Computed values

Crystal	System	Theory	Remark	Adsorption energy of the reactant in the initial state, negative when bound [eV]	net reaction energy including product desorption, relative to the separated reactants [eV]
Si(111), with one Cl on each top Si atom	etch step (*Si)SiCl3 + HCl(g) → *SiH + SiCl4(g) (HCl breaking the last Si-Si back bond; once the site has reacted with 2 HCl), 1.15 nm² cell	r2SCAN+rVV10	not checked against measurements; includes the strain of a crowded layer	-0.16	-2.83